Computed values

We ran DFT (PBEsol) on Sr5SeS3Te (space group Cm, monoclinic) and found that its low-frequency dielectric constant is 13.